DFT (r2SCAN) run on Re4Os5B (space group P2/m, #10) finished: computed band gap = 0.00 eV
DFT (r2SCAN) run on MgBe6C2N2 (space group I4/mmm, #139) finished: computed band gap = 2.27 eV
hybrid DFT (HSE06) run on CuReN2 (space group P63/mmc, #194) finished: computed band gap = 1.30 eV
hybrid DFT (HSE06) run on Cs2Rb2HgS2 (space group R-3m, #166) finished: computed band gap = 2.99 eV
DFT (r2SCAN) run on MgCo3Zn2 (space group P6/mmm) finished: computed band gap = 0.00 eV
hybrid DFT (HSE06) run on NaSrSb (space group P-62m) finished: computed band gap = 1.58 eV
DFT (r2SCAN) run on Pd2HfO5 (space group R-3m, #166) finished: computed band gap = 0.00 eV
DFT (r2SCAN) run on PbAlF7 (space group P-1) finished: computed band gap = 2.75 eV
hybrid DFT (HSE06) run on Mn2SiTe4 (space group Pccm) finished: computed band gap = 1.38 eV
hybrid DFT (HSE06) run on MgScCl4 (space group P3m1) finished: computed band gap = 0.78 eV
hybrid DFT (HSE06) run on GaBAs2 (space group I-42d, #122) finished: computed band gap = 1.50 eV
DFT-PBEsol run on HfTi (space group Pm-3m) finished: computed band gap = 0.00 eV
hybrid DFT (HSE06) run on Mn2ZnAs2 (space group Ibam, #72) finished: computed band gap = 1.17 eV
r²SCAN+U run on Ca3Co2O5 (space group P2/m, #10) finished: computed band gap = 2.83 eV
r²SCAN+U run on NbVSiO5 (space group C2/c, #15) finished: computed band gap = 0.08 eV
hybrid DFT (HSE06) run on Cu2Mn3Te4 (space group I-42m, #121) finished: computed band gap = 1.92 eV
DFT (r2SCAN) run on Ca3Ru (space group C2/m) finished: computed band gap = 0.00 eV
DFT (r2SCAN) run on CuMnS4 (space group P21/c) finished: computed band gap = 0.00 eV
HSEsol run on Zn2NiO3 (space group P-3m1, #164) finished: computed band gap = 3.03 eV
r²SCAN+rVV10 run on BaGa2GeTe5 (space group Ima2, #46) finished: computed band gap = 0.76 eV
r²SCAN+rVV10 run on MgMn2Rh2P4 (space group P-3m1, #164) finished: computed band gap = 0.00 eV
r²SCAN+U+rVV10 run on MoSeF7 (space group P21) finished: computed band gap = 3.32 eV
DFT (r2SCAN) run on Ni3Ge2 (space group P-6m2, #187), NSP calculation finished: computed band gap = 0.00 eV
hybrid DFT (HSE06) run on MgSc2O4 (space group Pnma, #62) finished: computed band gap = 5.59 eV